Calculated properties

compound	space group	case	method	remark	result
RbLiCdTe2	I-4m2, no. 119	-	MS2	doubtful	hole effective mass m_h* harmonically averaged over directions 0.543 m₀
CsLiMgS2	I-4m2, no. 119	-	DFT (PBEsol)	-	hole effective mass m_h* harmonically averaged over directions 1.549 m₀; arithmetic mean of the Voigt and Reuss shear moduli 17.91 GPa; E_VRH 44.31 GPa; elastic stiffness coefficient c11 65.28 GPa; elastic stiffness coefficient c12 10.91 GPa
Mg3Sn5O8	Cmm2, no. 35	atomically thin sheet, 1-layer-thick film	rev-vdW-DF2	-	hole effective mass m_h* harmonically averaged over directions 2.911 m₀
RbLiH2Br2Cl2	C2	-	AM05	doubtful	hole effective mass m_h* harmonically averaged over directions 1.645 m₀
PbBiO2F	P21/m, no. 11	-	MS-B86bl	doubtful	hole effective mass m_h* harmonically averaged over directions 1.965 m₀
bismuth tellurochloride (BiTeCl)	P63mc, no. 186	atomically thin sheet, layer count 2	DFT (PBEsol)	-	hole effective mass m_h* harmonically averaged over directions 1.423 m₀
Zn3HgV4O14	C2, no. 5	-	DFT (PBEsol)	-	hole effective mass m_h* harmonically averaged over directions 2.298 m₀; optical transition energy (median) 5.192 eV
AgAlSiTe2Se2	C2, no. 5	-	TASK	doubtful	hole effective mass m_h* harmonically averaged over directions 1.060 m₀
CdZn3Se2Te2	Cm, no. 8	-	DFT (PBEsol)	-	hole effective mass m_h* harmonically averaged over directions 0.212 m₀; arithmetic mean of the Voigt and Reuss shear moduli 21.68 GPa; E_VRH 57.27 GPa; Poisson's ratio (Hill) 0.321; longitudinal sound velocity v_l (polycrystalline) 3.813 km s⁻¹
Cs2Tl3Cl5	C2/m, no. 12	-	optB88-vdW	-	hole effective mass m_h* harmonically averaged over directions 2.398 m₀
scandium(III) sulfide (Sc2S3)	P-3m1, no. 164	atomically thin sheet, layer count 2	rMS-RPBEl	-	hole effective mass m_h* harmonically averaged over directions 1.132 m₀
Na3LiN12	C2/m	-	BLYP+D3	-	hole effective mass m_h* harmonically averaged over directions 2.250 m₀
PdSeICl	P-1, no. 2	-	r2SCAN+rVV10	-	hole effective mass m_h* harmonically averaged over directions 0.876 m₀
KTlCl2	Fm-3m, no. 225	-	DFT-LDA	-	hole effective mass m_h* harmonically averaged over directions 1.473 m₀
ordered Sn0.5Si0.5N	Ima2, no. 46	-	r2SCAN meta-GGA	doubtful	hole effective mass m_h* harmonically averaged over directions 0.483 m₀
Cd3O2S	Cc, no. 9	-	r2SCAN meta-GGA	-	hole effective mass m_h* harmonically averaged over directions 0.234 m₀
Sr2La2O5	Cmce, no. 64	-	DFT (PBEsol)	doubtful	hole effective mass m_h* harmonically averaged over directions 1.484 m₀
AgGa2AsSeS	C2221, no. 20	-	r2SCAN meta-GGA	-	hole effective mass m_h* harmonically averaged over directions 0.219 m₀; arithmetic mean of the Voigt and Reuss shear moduli 26.17 GPa; E_VRH 69.24 GPa; highest phonon frequency at q = 0 for the cell used in the calculation 333.9 1/cm; enthalpy of mixing ΔH_mix from the I-4m2 end members AgGa2AsSe2 and AgGa2AsS2 -2.283 meV/atom; Poisson's ratio (Hill) 0.323
CsZnAs	P-6m2, no. 187	-	PBEsol+D3	doubtful: the gap is so narrow that the bands may be inverted	hole effective mass m_h* harmonically averaged over directions 0.153 m₀
RbNaZnS2	C2/c	-	r2SCAN+SOC	-	hole effective mass m_h* harmonically averaged over directions 1.013 m₀
GaAl4As2Sb3	I-4m2, no. 119	-	r2SCAN meta-GGA	-	hole effective mass m_h* harmonically averaged over directions 0.202 m₀
Ge2ZrF8	C2/m	sheet, 1 layer	vdW-DF3-opt2	doubtful	hole effective mass m_h* harmonically averaged over directions 1.655 m₀
In2GaAlSe6	C2/c, no. 15	-	DFT (PBEsol)	-	hole effective mass m_h* harmonically averaged over directions 1.161 m₀; arithmetic mean of the Voigt and Reuss shear moduli 14.49 GPa; E_VRH 37.13 GPa; Poisson's ratio (Hill) 0.281; longitudinal sound velocity v_l (polycrystalline) 3.031 km s⁻¹
Rb2K2BeAs2	R-3m, no. 166	-	mBEEF	doubtful	hole effective mass m_h* harmonically averaged over directions 2.078 m₀